Computed values

Calculations on the (011) face of orthorhombic vanadium manganese phosphide VMnP$_2$ [Pmc2$_1$, no. 26] with RPBE yield an E$_{ad}$ of H using RPBE of -0.216 eV, a RPBE-calculated adsorption energy E$_{ads}$ for CO of -0.97 eV and a RPBE adsorption energy difference ΔE_H − ΔE_CO of 0.75 eV.
Calculations on silver on the magnesium site (Ag$_{\mathrm{Mg}}$) in cubic magnesium mercury telluride Mg$_3$HgTe$_4$ [P-43m, no. 215] with the study of a defect (r2SCAN+rVV10, along one configuration coordinate) yield a FWHM of the defect emission band at 300 K of 0.24 eV and a defect Huang-Rhys factor S of 10.7.
Calculations on Mn2V3O8 [Pca21] with r2SCAN+U yield a calculated density of 4.50 g/cm³ and a signed distance to the hull of all other phases (positive above) of 38 meV per atom.
With r2SCAN meta-GGA, we obtain for tetragonal Ta-In compound Ta$_3$In [P4/mmm, no. 123] a net magnetic moment μ of 0.00 Bohr magnetons per atom.
Calculations on the (11-22) surface of Th5Ge3 [P63/mcm] with r2SCAN+rVV10 yield a specific surface energy of 1.42 J m⁻².
With r2SCAN meta-GGA, we obtain for orthorhombic praseodymium aluminum germanide Pr$_2$Al$_2$Ge [Immm, no. 71] a calculated density of 5.57 g/cm³, a signed distance to the hull of all other phases (positive above) of 242 meV per atom and a DOS(E$_F$) of 0.50 per eV per atom.
Calculations on Ba2PtGa [R3m] with optB86b-vdW yield a calculated density of 6.11 g/cm³, a signed distance to the hull of all other phases (positive above) of 24 meV per atom and a DOS(E$_F$) of 1.12 per eV per atom.
Calculations on SrCuIn4 [Cmcm] with r2SCAN meta-GGA yield a heat of formation of -0.34 eV/atom.
With r2SCAN+rVV10, we obtain for monoclinic CaSbS$_2$Br [C2/m, no. 12] a heat of formation of -1.34 eV/atom.
With r2SCAN meta-GGA, we obtain for orthorhombic titanium niobium silicide Ti$_2$NbSi [Cmcm, no. 63] an elongation of the equilibrium crystal shape of 1.07, a Wulff shape flatness of 1.01, a Wulff area fraction of the main facet family of 19 %, a Wulff-shape surface energy Σγ_hkl A$_{hkl}$/ΣA_hkl of 2.314 J m⁻², a formation energy at a particle size of 5 nm of -0.222 eV/atom and a sphericity (Wulff construction) of 0.97.
Calculations on Be16InGe15As32 [P-4] with r2SCANh yield a heat of formation of -0.25 eV/atom.
Calculations on monoclinic lithium protactinium oxide LiPa$_3$O$_8$ [C2, no. 5] with r2SCAN meta-GGA yield a V/N of 12.9 Å³ per atom.
Calculations on the (001) face of monoclinic tungsten trioxide [P2$_1$/c, no. 14] with r2SCAN+rVV10 yield an ionization energy of 8.25 eV.
With r2SCAN meta-GGA, we obtain for orthorhombic lanthanum iron silicide LaFeSi$_2$ [Cmcm, no. 63] a V/N of 18.6 Å³ per atom.
Calculations on the (110) surface of ZnAl2GeN4 [Pmn21] with r2SCAN meta-GGA yield a specific surface energy of 2.03 J m⁻².
Calculations on orthorhombic rubidium selenide Rb$_2$Se$_3$ [Cmc2$_1$, no. 36] with r2SCAN+rVV10 yield a calculated density of 4.09 g/cm³, a signed distance to the hull of all other phases (positive above) of -40 meV per atom and an atomization energy per atom of 2.91 eV/atom.
With r2SCAN meta-GGA, we obtain for the (211) surface of SrMg4Ag [Pmma] a specific surface energy of 0.71 J m⁻².
With HSEsol, we obtain for tetragonal In$_2$Se$_2$S [I4$_1$md, no. 109] a calculated band gap of 2.30 eV.
With r2SCAN meta-GGA, we obtain for melilite-type dicalcium magnesium disilicate an elongation of the equilibrium crystal shape of 1, a Wulff shape flatness of 1.42, a Wulff area fraction of the main facet family of 45 %, a Wulff-shape surface energy Σγ_hkl A$_{hkl}$/ΣA_hkl of 1.136 J m⁻², a formation energy at a particle size of 5 nm of -3.105 eV/atom and a sphericity (Wulff construction) of 0.94.
Calculations on triclinic W$_3$TeO$_{12}$ [P1, no. 1] with HSE06 hybrid DFT yield a calculated band gap of 3.33 eV.
Calculations on the (114) face of tetragonal tantalum vanadium tungsten silicide TaV$_2$W$_2$Si$_{10}$ [I4/mmm, no. 139] with r2SCAN meta-GGA yield a specific surface energy of 2.39 J m⁻².
With r2SCAN+rVV10, we obtain for cubic Li-Ti-Pt-Al compound LiTiPtAl [F-43m, no. 216] a heat of formation of -0.90 eV/atom.
With r2SCAN+rVV10, we obtain for the (0001) face of rhombohedral aluminum carbide an ionization energy of 4.16 eV.
With r2SCAN meta-GGA, we obtain for monoclinic Cs$_3$Eu$_4$AgMo$_8$O$_{32}$ [C2, no. 5] a bulk modulus K of 33 GPa.
With r2SCAN meta-GGA, we obtain for tetragonal diiron boride an electron mean free path–resistivity product λρ_0 of 11.9 10⁻¹⁶ Ω m², a ρλ figure of merit along the optimum axis of 10.5 10⁻¹⁶ Ω m², a ρλ figure of merit along the least favorable axis of 12.8 10⁻¹⁶ Ω m² and a net transport spin polarization along the majority-spin direction of 43 %.
Calculations on tetragonal rubidium strontium niobium oxide RbSr$_2$Nb$_3$O$_{10}$ [P4/mbm, no. 127] with r2SCAN meta-GGA yield a high-frequency dielectric constant ε$_∞$ (r2SCAN) of 4.20.
Calculations on W5N6 [P63/mcm] with r2SCAN meta-GGA yield a calculated density of 14.41 g/cm³, a signed distance to the hull of all other phases (positive above) of 11 meV per atom, an atomization energy per atom of 6.74 eV/atom and a DOS(E$_F$) of 0.07 per eV per atom.
With r2SCAN+rVV10, we obtain for the (201) face of monoclinic silver indium iodide Ag$_3$InI$_6$ [C2, no. 5] (remark: perhaps lowered by a distortion) a specific surface energy of 0.21 J m⁻².
With r2SCAN+rVV10, we obtain for monoclinic Bi$_{24}$WSb$_7$Te$_{48}$ [Cm, no. 8] a bulk modulus K of 25 GPa.
With r2SCAN meta-GGA, we obtain for tetragonal sodium praseodymium molybdenum oxide NaPrMo$_2$O$_8$ [I-4, no. 82] a heat of formation of -2.60 eV/atom.
Experiment gives PbO (phase not stated) a density of 9.13 g/cm³ and a cohesive energy of 661.5 kJ/mol, or 3.428 eV per atom (298.15 K, atomisation enthalpy at 298 K). Calculations on PbO [Cmcm] with r2SCAN+rVV10 yield a calculated density of 9.70 g/cm³, a signed distance to the hull of all other phases (positive above) of 53 meV per atom and an atomization energy per atom of 4.19 eV/atom.
Calculations on hexagonal tantalum aluminum carbide Ta$_2$Al$_3$C$_4$ [P6$_3$/mmc, no. 194] with r2SCAN meta-GGA yield a net magnetic moment μ of 0.00 Bohr magnetons per atom.